DFT results

| formula | space group | theory | remark | result |
|---|---|---|---|---|
| trigonal V2Sn3S7Se3 | P3m1 | HSE06+D3(BJ) | - | DOS near EF (about ±0.4 eV) 0.081 states/eV per atom; DOS spin polarization near EF 84.87 %; maximum spin magnetic moment on a single atom 1.245 Bohr magnetons |
| monoclinic Hf2ZrTe5Se | Cm | BEEF-vdW | - | DOS near EF (about ±0.4 eV) 0.266 states/eV per atom |
| CdSe | Fm-3m | DFT (LDA) | doubtful | DOS near EF (about ±0.4 eV) 0.299 states/eV per atom |
| orthorhombic SnSb3 (tin antimonide) | Pmm2 | WC | - | DOS near EF (about ±0.4 eV) 0.453 states/eV per atom |
| In4SnPb3 | C222 | DFT-r2SCAN | - | DOS near EF (about ±0.4 eV) 0.482 states/eV per atom; maximum phonon frequency at Γ (simulation cell) 93.54 1/cm; mixing enthalpy with respect to I41/amd InSn and I41/amd InPb 1.907 meV per atom |
| tetragonal Rh-Zn compound Rh5Zn | P4/mmm | DFT-r2SCAN | - | DOS near EF (about ±0.4 eV) 1.190 states/eV per atom |
| orthorhombic ordered Ta2.5Nb1.5Pt | Amm2 | WC | - | DOS near EF (about ±0.4 eV) 1.034 states/eV per atom |
| Pt3CdAg | P2/m | DFT-HSE06 | - | DOS near EF (about ±0.4 eV) 0.407 states/eV per atom; mixing enthalpy with respect to R-3m Pt3Ag2 and R-3m Pt3Cd2 -34.36 meV per atom |